{"compound": "C7H3NO4Pb(100)", "space_group": "P21/c, No. 14", "system": "half a plane of H termination above H, from the bulk band edges", "method": "r2SCAN+rVV10", "conduction band minimum below the vacuum level [eV]": 2.36}
{"compound": "spinel ZnIn2O4(110)", "space_group": "Fd-3m, No. 227", "system": "half a plane of InO2 termination above ZnInO2, from the bulk band edges", "method": "r²SCAN", "conduction band minimum below the vacuum level [eV]": 5.09}
{"compound": "MgB4O7(110)", "space_group": "Cmcm, No. 63", "system": "BO termination above 3 O, from the bulk band edges", "method": "r²SCAN", "conduction band minimum below the vacuum level [eV]": -0.69}
{"compound": "CuIn3P2Te2(001)", "space_group": "P-4m2, No. 115", "system": "half a plane of Cu termination above Te, from the bulk band edges", "method": "r2SCAN+rVV10", "conduction band minimum below the vacuum level [eV]": 4.39}
{"compound": "Sr2InOsO6(010)", "space_group": "P21/c, No. 14", "system": "O termination above O, from the bulk band edges", "method": "r²SCAN", "conduction band minimum below the vacuum level [eV]": 3.75}
{"compound": "perovskite ScVO3(001)", "system": "O termination above 2 O and Sc, from the bulk band edges", "method": "HSE", "conduction band minimum below the vacuum level [eV]": 2.48}
{"compound": "SeO2", "space_group": "P212121", "system": "(010) surface, ending in Se over O, from the bulk band edges", "method": "r2SCAN+rVV10", "conduction band minimum below the vacuum level [eV]": 3.18}
{"compound": "Ga2GeO4", "space_group": "Ama2", "system": "(100) surface, ending in GeO over O, from the bulk band edges", "method": "HSE", "conduction band minimum below the vacuum level [eV]": 2.66}
{"compound": "RbUO3Cl(100)", "space_group": "P21/m, No. 11", "system": "Rb termination above O, from the bulk band edges", "method": "HSE", "conduction band minimum below the vacuum level [eV]": 2.84}
{"compound": "K2OsCOBr5", "space_group": "Pnma", "system": "(011) surface, ending in O over KBr, from the bulk band edges", "method": "r2SCAN+rVV10", "conduction band minimum below the vacuum level [eV]": 5.09}
{"compound": "Ca2SiO4", "space_group": "P21/c", "system": "(010) surface, ending in Ca over O, O, Ca and O, from the bulk band edges", "method": "r²SCAN", "conduction band minimum below the vacuum level [eV]": -0.39}
{"compound": "Al2BiSb", "space_group": "I-42d", "system": "(001) surface, ending in half a plane of Al over BiSb, from the bulk band edges", "method": "r2SCAN+rVV10", "conduction band minimum below the vacuum level [eV]": 3.78}
{"compound": "cubic double perovskite Sr2AlTaO6(111)", "system": "half a plane of Al termination above SrO3, from the bulk band edges", "method": "r²SCAN", "conduction band minimum below the vacuum level [eV]": 0.50}
{"compound": "BaIrSbO6", "space_group": "P312", "system": "(10-11) surface, ending in 2 O over Ir, from the bulk band edges", "method": "HSE", "conduction band minimum below the vacuum level [eV]": 5.03}
{"compound": "MgNb2S4(010)", "space_group": "Pnnm, No. 58", "system": "half a plane of Mg termination above 2 S, from the bulk band edges", "method": "r²SCAN", "conduction band minimum below the vacuum level [eV]": 1.75}
{"compound": "Gd5Y3O12", "space_group": "I212121", "system": "(101) surface, ending in GdO2 over Y2O, from the bulk band edges", "method": "r²SCAN", "conduction band minimum below the vacuum level [eV]": 0.91}
{"compound": "Ag2GaBS4(101)", "space_group": "I-4, No. 82", "system": "Ag termination above S, from the bulk band edges", "method": "HSE", "conduction band minimum below the vacuum level [eV]": 3.14}
{"compound": "AgIn3P2Se2(001)", "space_group": "P-4m2, No. 115", "system": "half a plane of Ag termination above Se, from the bulk band edges", "method": "HSE", "conduction band minimum below the vacuum level [eV]": 4.56}
{"compound": "C12H12Br2N2Zn", "space_group": "P-1", "system": "(01-1) surface, ending in Br over H, H (out of 3 H), half a plane of C, C, ZnH (out of ZnCH2), N, H, CBr, CH2 (out of CH3) and 2 C, from the bulk band edges", "method": "r2SCAN+rVV10", "conduction band minimum below the vacuum level [eV]": 3.15}
{"compound": "Sr2Ni(SeO3)3", "space_group": "P-1", "system": "(001) surface, ending in O over Se, O, O and O, from the bulk band edges", "method": "r2SCAN+U", "conduction band minimum below the vacuum level [eV]": 3.49}
{"compound": "La3NiAlS7(11-20)", "space_group": "P63, No. 173", "system": "La termination above La, from the bulk band edges", "method": "r²SCAN", "conduction band minimum below the vacuum level [eV]": 2.53}
{"compound": "marcasite-type RuAs2", "space_group": "Pnnm", "system": "(101) surface, ending in As over Ru, from the bulk band edges", "method": "r²SCAN", "conduction band minimum below the vacuum level [eV]": 4.41}
{"compound": "Ba6Si2O", "space_group": "P21/c", "system": "(001) surface, ending in half a plane of O over 2 Ba, from the bulk band edges", "method": "r²SCAN", "conduction band minimum below the vacuum level [eV]": 2.01}
{"compound": "luzonite-type In0.25Ga0.75P(100)", "system": "half a plane of Ga termination above 2 P, from the bulk band edges", "method": "r²SCAN", "conduction band minimum below the vacuum level [eV]": 3.52}